First-principles data

- hexagonal InPd2Sr(11-20) (space group P63/mmc), 9.2 Å thick film: r2SCAN (remark: doubtful) density of states within about 0.2 eV of the Fermi energy 0.394 states/eV per atom
- hexagonal Ga2IrBa(10-10) (space group P63/mmc), 3.7 Å thick film: r2SCAN density of states within about 0.2 eV of the Fermi energy 0.690 states/eV per atom
- tetragonal Ni2PdFe2Mn (space group P4/mmm): PBEsol density of states within about 0.2 eV of the Fermi energy 0.793 states/eV per atom, spin polarisation near the Fermi level -37.32 %, GH 85.09 GPa, E_Hill 221.1 GPa, single-crystal elastic constant C11 319.5 GPa, single-crystal elastic constant C12 48.82 GPa
- rhombohedral GaTi2N (space group R3m): LDA density of states within about 0.2 eV of the Fermi energy 0.472 states/eV per atom, average electron speed at the Fermi level 3.249 10⁵ m/s